DFT results

According to PET-MAD-S 1.6 (machine-learned potential), the Nb-Ga compound Nb2Ga [I4/mmm] (in the Nb2Sn lattice) has a G_Hill of 40.50 GPa, a Young's modulus (Voigt–Reuss–Hill average) of 106.5 GPa, an elastic constant C11 of 135.7 GPa, an elastic constant C12 of 83.77 GPa, an elastic constant C13 of 63.12 GPa and an elastic constant C33 of 172.4 GPa. At the rSCAN level, rutile niobium(IV) oxide [P4_2/mnm] (remark: doubtful: it includes the strain energy of another functional's geometry) shows an E − E(I41/a) of 47.56 meV per atom.